Simulation summary

Calculations on the (11-1) face of Cu2MgSiTe3S (Cm) (Cu termination above Te, from the bulk band edges) with r²SCAN+rVV10 yield an E_vac − E_CBM of 4.3 eV. With r²SCAN+rVV10, we obtain for the (11-20) face of CdAlSbS (R3m) (CdAlSbS termination above CdAlSbS, from the bulk band edges) an E_vac − E_CBM of 4.5 eV. With HSE06 hybrid DFT, we obtain for the (21-1) face of Y7ScO12 (C2/c) (3 O termination above 2 O, from the bulk band edges) an E_vac − E_CBM of 1.3 eV. With r2SCAN meta-GGA, we obtain for the (01-12) surface of delafossite AgRhO2 (R-3m) (ending in O over AgRh, from the bulk band edges) an E_vac − E_CBM of 4.1 eV. Calculations on the (001) face of CuSb6O8(SO4)2 (P-1) (O termination above O and S, from the bulk band edges) with r²SCAN+rVV10 yield an E_vac − E_CBM of 5.8 eV. Calculations on the (001) face of Zn2Si2AsP3 (C2) (a half-occupied layer of As termination above Zn, from the bulk band edges) with r2SCAN meta-GGA yield an E_vac − E_CBM of 3.5 eV. With HSE06 hybrid DFT, we obtain for the (10-10) surface of CaAl12O19 (P63/mmc) (ending in Ca (out of CaAl6O2) over O, half a plane of O, Al6O2 (out of CaAl6O2) and 2 O, from the bulk band edges) an E_vac − E_CBM of 1.0 eV. With HSE06 hybrid DFT, we obtain for the (001) face of IOF3 (P212121) (F termination above F and I, from the bulk band edges) an E_vac − E_CBM of 4.8 eV. With r2SCAN meta-GGA, we obtain for the (110) face of Ag2HgSiS4 (Pmn21) (Hg termination above S, from the bulk band edges) an E_vac − E_CBM of 4.6 eV. With HSE06 hybrid DFT, we obtain for the (11-20) face of Rb3H6TeO6Cl3 (R-3c) (Cl termination above 2 Rb, from the bulk band edges) an E_vac − E_CBM of 1.8 eV. With HSE06 hybrid DFT, we obtain for the (110) face of Al2GeSe (I-42d) (Al2GeSe termination above Al2GeSe, from the bulk band edges) an E_vac − E_CBM of 3.6 eV. With r2SCAN meta-GGA, we obtain for the (511) surface of La3Ni2O7 (Cmcm) (ending in 5 O over La6Ni4O4, from the bulk band edges) an E_vac − E_CBM of 4.6 eV. Calculations on the (02-21) surface of Cu3VTe3S (R3m) (ending in Cu over 2 Cu, from the bulk band edges) with HSE06 hybrid DFT yield an E_vac − E_CBM of 4.8 eV. Calculations on the (001) surface of Sr2Sn (Pnma) (ending in Sr over Sn, from the bulk band edges) with r2SCAN meta-GGA yield an E_vac − E_CBM of 2.0 eV. With r²SCAN+U, we obtain for the (11-1) face of Sr4MoO6 (C2/c) (Sr2O2 termination above Sr, from the bulk band edges) an E_vac − E_CBM of 0.9 eV. With HSE06 hybrid DFT, we obtain for the (10-2) surface of α-CaAlF5 (C2/c) (ending in F over CaAlF3, from the bulk band edges) an E_vac − E_CBM of 0.1 eV. With HSE06 hybrid DFT, we obtain for the (100) face of orthorhombic Sb2O3 (Pccn) (Sb termination above O, from the bulk band edges) an E_vac − E_CBM of 2.4 eV. Calculations on the (10-11) face of InGeTe3 (P-31m) (Te termination above In, from the bulk band edges) with r²SCAN+rVV10 yield an E_vac − E_CBM of 4.7 eV. With r2SCAN meta-GGA, we obtain for the (11-20) face of Ba2Mg12Sn7 (P-3) (a half-occupied layer of Ba2Sn termination above Mg, from the bulk band edges) an E_vac − E_CBM of 2.9 eV. Calculations on the (100) face of chalcopyrite CaGeN2 (N termination above a half-occupied layer of N and Ca2Ge2, from the bulk band edges) with r2SCAN meta-GGA yield an E_vac − E_CBM of 1.6 eV. Calculations on the (001) face of ZnIn2SeS3 (P2/m) (Se termination above S, from the bulk band edges) with HSE06 hybrid DFT yield an E_vac − E_CBM of 4.8 eV. Calculations on the (010) face of BaAu2SiSe4 (I222) (2 Se termination above BaAu2Si, from the bulk band edges) with r²SCAN+rVV10 yield an E_vac − E_CBM of 4.2 eV. With r2SCAN meta-GGA, we obtain for the (100) face of BaLaCuS3 (Pnma) (a half-occupied layer of Cu termination above S, Ba, S, S, La, La, S, S, Ba, S and 2 Cu, from the bulk band edges) an E_vac − E_CBM of 3.0 eV. With r²SCAN+rVV10, we obtain for the (110) face of Rb3Cu2Cl7 (Ccce) (Cl (out of RbCl2) termination above RbCl (out of RbCl2) and Cl, from the bulk band edges) an E_vac − E_CBM of 5.7 eV.